Calculated properties

r2SCAN+rVV10 run on pristine RuAl (110) facet, surface Al atom (bonded to 6 Ru and 3 Al, and to Ni of the adsorbate; 0.1 Å below the adsorbate-free surface's top heavy atom; one of 2 alike) beside intact adsorbed NiCp2, surface concentration Γ = 1.00 nm⁻² (remark: partly dissociated, with a bond stretched by over 18%) finished: shortest bond length Al-Ru = 2.49 Å, longest bond length Al-Ru = 2.63 Å, shortest bond length Al-Al = 2.88 Å, longest bond length Al-Al = 2.92 Å, bond length Al-Ni (to the adsorbate) = 2.42 Å